Calculated properties

Formula & Space group & observed & Method & Bulk modulus [GPa] \\
\hline
orthorhombic magnesium metasilicate perovskite & - & bulk modulus = 264 GPa (perovskite, 298 K, adiabatic, Brillouin scattering) & DFT (r2SCAN) & 257 \\
ZnBe2Te3 & Cc & - & r²SCAN+rVV10 & 58 \\
Rb$_3$AlO$_3$ & C2/m & - & DFT (r2SCAN) & 42 \\
anti-K2NiF4-type Ba$_4$Sb$_2$O & - & - & r²SCAN+rVV10 & 40 \\
BaCoF4 & Cmc21 & - & DFT (r2SCAN) & 61 \\
Cs$_2$CaBr$_4$ & I4/mmm & - & r²SCAN+rVV10 & 18 \\
RbBiO2 & C2/c & - & DFT (r2SCAN) & 27 \\
YReFe$_{11}$ & Imm2 & - & DFT (r2SCAN) & 150 \\
Ca3MoO6 & R-3 & - & DFT (r2SCAN) & 117 \\
Mn2VGa & Fm-3m & - & DFT (r2SCAN) & 103 \\
MnPd4Al3 & R-3m & - & DFT (r2SCAN) & 161 \\
PbNb6S8 & P-3 & - & DFT (r2SCAN) & 106 \\
CuAl$_3$P$_2$Se$_2$ & P$\bar{4}$m2 & - & DFT (r2SCAN) & 81 \\
GaTeCl & Pnnm & - & r²SCAN+rVV10 & 22 \\
Ba$_4$Fe$_4$O$_{11}$ & Amm2 & - & DFT (r2SCAN) & 116 \\
Na$_4$RuO$_4$ & I4/m & - & DFT (r2SCAN) & 54 \\
NbNiAs$_2$ & Pnma & - & DFT (r2SCAN) & 159 \\
CeYRh4 & F-43m & - & DFT (r2SCAN) & 167 \\
MoCoP & Pnma & - & DFT (r2SCAN) & 265 \\
L12 TaCo$_3$ & Pm$\bar{3}$m & - & DFT (r2SCAN) & 251 \\
AuGa & Pnma & - & DFT (LDA) & 119 \\
TmMn$_6$InSn$_5$ & P$\bar{6}$m2 & - & DFT (r2SCAN) & 68 \\
Nb$_3$N$_2$ & Immm & - & DFT (r2SCAN) & 277 \\
Ca2Nb2O7 & P21 & - & DFT (r2SCAN) & 124 \\